HSE06+D3 run on tellurantimony (antimony telluride), sheared by +2.25% between the [1-100] and [0001] axes finished: calculated direct band gap = 0.370 eV, E(ε) − E(0) = 1.017 meV/atom, shear stress component = 0.426 GPa